DFT results

Within DFT (r2SCAN), Na2Pt3Ga (space group R-3m) is found to have a n(Pt 5d) per atom summed over filled states of 9.1, a mean energy of the filled platinum 5d states measured from the Fermi level of -2.86 eV, a n(Ga 4s) per atom summed over filled states of 1.3, a mean energy of the filled gallium 4s states measured from the Fermi level of -6.93 eV, a n(Ga 4p) per atom summed over filled states of 2.3 and a mean energy of the filled gallium 4p states measured from the Fermi level of -3.60 eV. Within r²SCAN+rVV10, La<sub>8</sub>Ge<sub>3</sub>Te<sub>4</sub>S (space group R-3m, #166) is found to have a n(La 5d) per atom summed over filled states of 2.0, a mean energy of the filled lanthanum 5d states measured from the Fermi level of -2.61 eV, a n(La 4f) per atom summed over filled states of 0.2, a mean energy of the filled lanthanum 4f states measured from the Fermi level of -1.94 eV, a n(Ge 4s) per atom summed over filled states of 1.3 and a mean energy of the filled germanium 4s states measured from the Fermi level of -7.64 eV. C<sub>3</sub>H<sub>14</sub>N<sub>2</sub>O<sub>11</sub>S<sub>2</sub>U (space group P-1, #2) was studied in r²SCAN+rVV10, where its n(S 3p) per atom summed over filled states equals 1.2 and its band center ε_3p − E<sub>VBM</sub> of occupied S states equals -5.88 eV. Within r²SCAN+rVV10, C6H18AsO6P3S6 (space group P-1) is found to have a n(C 2p) per atom summed over filled states of 3.0, a band center ε_2p − E<sub>VBM</sub> of occupied C states of -5.53 eV, a n(H 1s) per atom summed over filled states of 0.6, a band center ε_1s − E<sub>VBM</sub> of occupied H states of -4.90 eV, a n(As 4s) per atom summed over filled states of 1.9 and a band center ε_4s − E<sub>VBM</sub> of occupied As states of -9.00 eV. ScCuZn (space group Amm2, #38) was studied in DFT (r2SCAN), where its n(Sc 3d) per atom summed over filled states equals 2.0, its mean energy of the filled scandium 3d states measured from the Fermi level equals -1.72 eV, its n(Cu 3d) per atom summed over filled states equals 9.7, its mean energy of the filled copper 3d states measured from the Fermi level equals -3.27 eV, its n(Zn 3d) per atom summed over filled states equals 9.9 and its mean energy of the filled zinc 3d states measured from the Fermi level equals -7.40 eV. BaTa(PO<sub>4</sub>)<sub>2</sub> (space group C2/m, #12) was studied in DFT (r2SCAN), where its n(Ba 5p) per atom summed over filled states equals 6.0, its band center ε_5p − E<sub>VBM</sub> of occupied Ba states equals -13.92 eV, its n(Ta 5d) per atom summed over filled states equals 2.5, its band center ε_5d − E<sub>VBM</sub> of occupied Ta states equals -5.29 eV, its n(P 3p) per atom summed over filled states equals 1.0 and its band center ε_3p − E<sub>VBM</sub> of occupied P states equals -8.70 eV. Ce2InS5 (space group Pbam) was studied in DFT (r2SCAN), where its n(S 3p) per atom summed over filled states equals 4.6 and its mean energy of the filled sulfur 3p states measured from the Fermi level equals -2.56 eV. YbCdGe (space group P-62m, #189) was studied in DFT (r2SCAN), where its n(Ge 4s) per atom summed over filled states equals 1.4, its mean energy of the filled germanium 4s states measured from the Fermi level equals -8.94 eV, its n(Ge 4p) per atom summed over filled states equals 3.4 and its mean energy of the filled germanium 4p states measured from the Fermi level equals -2.78 eV.